We ran DFT (PBEsol) on the (100) ZrInAl₂ surface in I-4m2 (4.0 Å thick film) (remark: doubtful) and found that its average DOS within approximately ±0.2 eV of the Fermi level is 0.761 states/eV per atom.